Simulation summary

ZrO2 in the tetragonal P42/nmc structure with Mg replacing 6.25% of the cations, charge-balanced by vacancies on 3.12% of the O sites, epitaxial constraint: polar phase (001), biaxial strain +2%, orientation of lowest energy for this phase, 1 SQS, Zr30Mg2O62 by HSE06 on r2SCAN+rVV10 geometries (remark: the same calculation in r2SCAN+rVV10 missed its lab check; the tetragonal cell is distorted, and is tetragonal only on average) -> relative energy with respect to the ferroelectric Pca2_1 film 6.2 meV per formula unit
Ca-substituted Pbca HfO2 (antipolar orthorhombic), Ca/(all cations) = 6.25%, compensating O vacancy site fraction = 3.12%, epitaxial constraint: polar phase (111), biaxial strain -2%, orientation of lowest energy for this phase, 1 SQS, Hf30Ca2O62 by DFT-LDA (remark: not checked against measurements) -> relative energy with respect to the ferroelectric Pca2_1 film -24.0 meV per formula unit
yttrium-doped ZrO2 in the polar Pca2_1 phase, Y on 12.5% of cation sites with compensating V_O on 3.12% of O sites, epitaxial constraint: polar phase (001), biaxial strain +2%, orientation of lowest energy for this phase, 1 SQS, Zr28Y4O62 by HSE06 on r2SCAN+rVV10 geometries (remark: not checked against measurements; a more distorted form of the stress-free polar phase is lower) -> relative energy with respect to the ferroelectric Pca2_1 film -16.7 meV per formula unit
Hf0.5Zr0.5O2:La,Ta (6.25 and 6.25 cat%, respectively) in the monoclinic P21/c phase, epitaxial constraint: polar phase (001), biaxial strain -2%, orientation of lowest energy for this phase, 1 SQS, Hf14Zr14La2Ta2O64 by HSE06 on r2SCAN+rVV10 geometries (remark: not checked against measurements) -> relative energy with respect to the ferroelectric Pca2_1 film -36.5 meV per formula unit
antipolar orthorhombic (Pbca) ZrO2 with Ga on 6.25% of the cation sites and compensating vacancies on 1.56% of the O sites, clamped to the polar phase's (111) plane at -1% biaxial strain, in its own lowest orientation, one quasi-random Zr30Ga2O63 cell by r2SCAN+rVV10 (remark: not checked against measurements; the polar phase is strongly distorted) -> relative energy with respect to the ferroelectric Pca2_1 film 1.9 meV per formula unit
scandium-doped HfO2, monoclinic P21/c polymorph, 6.25% cation-site substitution, 1.56% of O sites vacant as compensation, epitaxial constraint: polar phase (001), biaxial strain +1%, orientation of lowest energy for this phase, 1 SQS, Hf30Sc2O63 by HSE06 on r2SCAN+rVV10 geometries (remark: not checked against measurements) -> relative energy with respect to the ferroelectric Pca2_1 film -61.7 meV per formula unit
lanthanum-doped ZrO2, monoclinic P21/c polymorph, 6.25% cation-site substitution, 1.56% of O sites vacant as compensation, epitaxial constraint: polar phase (001), biaxial strain -1%, orientation of lowest energy for this phase, 1 SQS, Zr30La2O63 by DFT-LDA (remark: not checked against measurements) -> relative energy with respect to the ferroelectric Pca2_1 film -5.4 meV per formula unit
Sc-substituted Pbca HfO2 (antipolar orthorhombic), Sc/(all cations) = 12.5%, compensating O vacancy site fraction = 3.12%, epitaxial constraint: polar phase (001), biaxial strain 0%, orientation of lowest energy for this phase, 1 SQS, Hf28Sc4O62 by DFT-LDA (remark: not checked against measurements) -> relative energy with respect to the ferroelectric Pca2_1 film -3.9 meV per formula unit